Simulation summary

Formula & Symmetry & Method & Remark & Mixing enthalpy with respect to I4/mmm Fr₂PtH₂ and I4/mmm Cs₂PtH₂ [meV per atom] \\
\hline
FrCsPtH2 & Cmcm & r²SCANh & doubtful: it includes the strain energy of another functional's geometry & 0.493 \\